Computed values

* [Zr(C6H6O7)(H2O)5]²⁺ complex in water, square antiprismatic, singlet, ligand bound by 1 alcohol O and 2 carboxyl O, protonated at carboxyl O ×2; ligand, in any protonation state: citrate: ωB97M-V/SMD//B3LYP-D4 with no outer waters Wiberg bond order from Zr to the ligand's alcohol O 0.80, lowest Wiberg bond order from Zr to the ligand's carboxyl O 0.32, highest Wiberg bond order from Zr to the ligand's carboxyl O 0.53, lowest Wiberg bond order from Zr to water 0.34, highest Wiberg bond order from Zr to water 0.40